rhombohedral BaTiO3 | WC (remark: doubtful: it includes the strain energy of another functional's geometry) | total-energy difference E − E_Amm2 -0.01 meV per atom
PdAu2Sn (F-43m) | DFT-PBE | density of states within about 0.2 eV of the Fermi energy 0.357 states/eV per atom | average v_F 8.838 10⁵ m/s
platinum telluride PtTe2, 2D form | HSE06@PBE | CBM depth below vacuum 3.90 eV
cubic perovskite SrTiO3, uniaxial strain ε = +2% along [001] | vdW-DF | strain energy 3.260 meV per atom | uniaxial stress (tension positive) 4.384 GPa
monoclinic magnesium zinc oxide Mg5ZnO6 (C2/m, #12), under +3% shear between [001] and [010] | rigid-ion Morse (force field) | strain energy 2.537 meV per atom | shear stress 2.876 GPa
monoclinic ordered Mg0.5Cd0.5ZnSiO4 (C2, #5), -0.5% isotropic strain within the (010) plane | DFT-PBEsol | CBM effective mass 0.34 mₑ
rhombohedral Ge1 Sc2 Se1 Te3 (R3m, #160) | vdW-DF | atomic volume 31.5 Å³/atom
LiBeP (P4/nmm), +1.5% biaxial strain in the (001) plane | PET-OMAD-S (machine-learned potential) | strain energy 2.927 meV per atom | half-trace of the in-plane stress tensor (compression negative) 2.448 GPa
rhombohedral CoPd intermetallic (R-3m, #166) | DFT-PBE | total magnetic moment per atom 1.11 μ_B/atom; vs experiment: CoPd (phase not stated): saturation moment per atom 1.16 μB
Sr2PbHfO6 (Fm-3m) | DFT-PBEsol | atomic volume 14.4 Å³/atom
monoclinic lithium niobium oxide LiNbO3 (C2/m, #12), -0.75% isotropic strain within the (010) plane | DFT-PBE | unit cell dimension a 5.052 Å | lattice constant b 9.788 Å | c-axis length 5.116 Å | density 3.937 g cm⁻³ | average nearest-neighbor distance ⟨d_NN⟩ 1.973 Å | distance from oxygen to the closest atom in its first coordination shell 1.946 Å; vs experiment: unstrained LiNbO3 (trigonal, R3c): density 4.64 g/cm³ (X-ray density)
trigonal ordered Sc0.5Al0.5N (P3m1, #156) | DFT-r2SCAN (remark: doubtful) | hole eff. mass (directional harmonic avg.) 7.598 mₑ